Q: What does PBE0-D3(BJ) give for gaseous Mo(C6H6)2?
A: The dipole moment μ is 0.00 D, the highest occupied molecular orbital eigenvalue, ε$_{HOMO}$ is -4.10 eV, the calculated E$_{gap}$ (HOMO-LUMO) is 3.51 eV, the zero-point correction is 535.8 kJ/mol, the standard-state entropy at 298 K is 389 J/(mol K) and the calculated harmonic wavenumber of the strongest IR absorption band is 3204 cm-1.

Q: What does RPBE//r2SCAN+rVV10 give for the reaction OH(surface) + HF(g) → F(surface) + H2O(g) on hydroxylated anatase TiO2(001), with 4.7 terminal OH per nm², after replacing 4.7 OH per nm² by F (1.28 nm² cell) (remark: not checked against measurements)?
A: The integral reaction energy at this coverage, averaged from zero coverage is -0.46 eV and the ΔE$_r$ averaged over the coverage interval starting at 3.1 nm⁻² and ending at this coverage is -0.36 eV.

Task: estimate the DFT (PBEsol) result for a stepped Mo(110) surface with a single Pt adatom at a close-packed step (remark: the same calculation in r2SCAN+rVV10 missed its lab check on barriers).
Answer: terrace migration energy for hopping, upper terrace 0.609 eV, migration barrier along the step bottom, by hopping 0.478 eV, step-down diffusion barrier via the hopping mechanism, relative to the upper-edge site 0.779 eV, ΔE$_{ES}$ for the hopping mechanism, E$_{TS}$(descent) − E$_{TS}$(terrace) 0.297 eV, downhill exchange barrier at the step, from the upper edge 0.847 eV and saddle-point energy for step descent by exchange relative to the terrace-diffusion saddle point 0.365 eV

Task: estimate the DD-PBE0 on HSE06 geometries result for an oxygen vacancy defect complexed with an aluminum vacancy defect (VO–VAl) in θ-aluminum(III) oxide (charge 0, spin 1/2, on the Al site with 4 O at a mean 1.77 Å and the O site with 3 Al at a mean 1.83 Å, about Cs symmetry, nucleus: Al with 4 O at 1.73 to 1.80 Å, 3.21 Å from the atom with the most spin).
Answer: spin density integrated over the atom's Voronoi cell -0.001 electrons

Task: estimate the HSE06 on r2SCAN geometries result for an O atom (bonded to 1 In and 3 Ga; 2.75 Å from the defect) at an O vacancy holding one H (charge -1; as H on metal; the missing O was bonded to 1 In, 1 Ga and 1 Zn; nearest metals In at 1.9 Å, Ga at 2.1 Å, Zn at 2.1 Å, Ga at 2.8 Å and Ga at 3.2 Å) in amorphous InGaZnO4 (remark: such values missed their lab check; a learned potential made the glass; it may ionize in a larger cell; metals trap two of the electrons, and in HSE06 such forms are almost never as stable as charge +1).
Answer: ¹⁷O C_Q 2.63 MHz

Q: What does r2SCAN on HSE06 geometries give for molybdenum replacing hafnium (MoHf) in baddeleyite-type hafnium(IV) oxide (charge 0, spin 1, about C1 symmetry, nucleus: O with 1 Mo at 2.13 Å and 3 Hf at 2.14 to 2.25 Å, 2.13 Å from the atom with the most spin)?
A: The ¹⁷O quadrupole coupling constant is -2.12 MHz and the spin density integrated over the atom's Voronoi cell is 0.045 electrons.

Task: estimate the ωB97M-V//ωB97X-D3(BJ) result for the gas-phase dissociation TaCl4(SMe) → TaCl4 + SMe (remark: not checked against measurements).
Answer: D_0 2.60 eV

Task: estimate the RPBE//r2SCAN+rVV10 result for the etch step (*O)3SiF + NH3(g) → (*O)2SiF(NH2) + *OH (NH3 breaking the Si-O back bond) on α-cristobalite SiO$_2$(101) slab terminated by 4.9 single Si–OH groups per nm² of surface (1.63 nm² cell) (remark: not checked against measurements).
Answer: pre-reaction adsorption energy (negative = favorable) -0.47 eV, reaction energy ΔE$_r$ (product relative to isolated reactants) 0.72 eV and ΔE$_{rxn}$ (separated reactants → product, best site found) 0.69 eV

Task: estimate the r2SCAN meta-GGA result for an ordered alloy with In on 1 of 16 Si sites in elemental silicon (#227) (neutral Si15In cell of symmetry F-43m, in tension along [111], other stresses relaxed).
Answer: transverse strain along [1$\bar{1}$0] at 1% tensile strain -0.3 %, transverse strain along [1$\bar{1}$0] at 2.5% tensile strain -0.7 %, transverse strain along [1$\bar{1}$0] at 5% tensile strain -1.2 %, transverse strain along [1$\bar{1}$0] at 7.5% tensile strain -1.6 %, transverse strain along [1$\bar{1}$0] at 10% tensile strain -1.8 % and transverse strain along [1$\bar{1}$0] at 12.5% tensile strain -2.0 %

Task: estimate the rev-vdW-DF2//r2SCAN+rVV10 result for the reaction HfCl4 → HfCl3* + Cl* at a full inhibitor layer of CF3COOH (bound by CF3COOH → C2O2F3* + ½ H2; 6.3 per nm²), less one molecule per cell, on bare Ru(0001) slab (1.57 nm² cell) (remark: not checked against measurements; includes a rearrangement of the surface; the inhibitors move aside, over an unknown barrier).
Answer: final-state energy with products adsorbed, relative to reactants at infinite separation -1.01 eV

Task: estimate the HSE06 hybrid DFT result for an O vacancy near the interface of SiO$_2$ on the polar faces of 4H-SiC (5.0 Å into the amorphous SiO2 from interface 1, the Si face, (0001), of 4H-SiC against SiO2, at a site bonded to 2 Si) (remark: one site in one model; this method missed its lab check).
Answer: 29Si isotropic hyperfine interaction at the main spin-bearing atom, charge state +1 -390.4 MHz

Task: estimate the ωB97M-V/C-PCM//B3LYP-D4 result for the breaking of the Sc-O bond in a cluster model of Sc$_2$O$_3$, Sc(OH)F(H$_2$O)-OSc(OH)$_2$(H$_2$O), on reaction with HCl in the aqueous phase (3 further explicit waters, etchant at 1 mol/L, its parts already together, a path on which the metal first binds the new group) (remark: this method missed its lab check; the change with temperature is unreliable; the metal has fewer neighbors than in many solids, so may react far more easily than its film; the metal may hold too few waters; ωB97M-V's barriers on metals are below measured ones; forms with a further bridge, which can be much lower, were left out).
Answer: common logarithm of the transition-state theory (TST) rate per bond per second with 1 molar pre-associated etchant at 80 °C 2.6

Task: estimate the HSE06 hybrid DFT result for yttrium platinum silicide (YPtSi) (#62) (r2SCAN structure, axes b < a < c).
Answer: G/A (ballistic) across (001) 0.358 ×10¹⁵ S/m², G/A (ballistic) across (100) 0.378 ×10¹⁵ S/m², G/A (ballistic) across (010) 0.579 ×10¹⁵ S/m², G/A (ballistic) across (110) 0.529 ×10¹⁵ S/m², G/A (ballistic) across (101) 0.368 ×10¹⁵ S/m² and G/A (ballistic) across (011) 0.544 ×10¹⁵ S/m²

Task: estimate the PBE0-D3(BJ)//ωB97X-D3(BJ) result for the gas-phase dissociative electron attachment e⁻ + In(SiH3)3 → In(SiH3)2 + SiH3⁻ (remark: not checked against measurements).
Answer: thermochemical threshold E$_{th}$(0 K) 1.22 eV

Q: What does r2SCAN meta-GGA give for silicon vacancy hopping in tantalum disilicide (#180) (self-diffusion)?
A: The ground-state relaxation volume is -1.1 Å3 and the relaxation volume at the saddle point is -0.4 Å3.

Task: estimate the LAK on r2SCAN geometries result for an H atom (of a hydroxyl; nearest O at 1.059 and 1.34 Å; its O has Zn at 2.03 Å (which has 3 O), Zn at 2.08 Å (5 O), Zn at 2.09 Å (4 O), Zn at 2.20 Å (5 O)) at interstitial H (charge -1; as a hydroxyl; nearest metals Zn at 2.3 Å, Zn at 2.4 Å, Zn at 2.5 Å, In at 2.5 Å and Zn at 2.7 Å) in amorphous 2:1:3 indium-gallium-zinc oxide (remark: such values missed their lab check, which had only other elements; a learned potential made the glass; it may ionize in a larger cell; metals trap two of the electrons, and in HSE06 such forms are almost never as stable as charge +1; includes a lasting rearrangement of the glass).
Answer: ²H NMR quadrupolar coupling parameter C_Q 0.082 MHz and quadrupolar asymmetry parameter η$_Q$ 0.03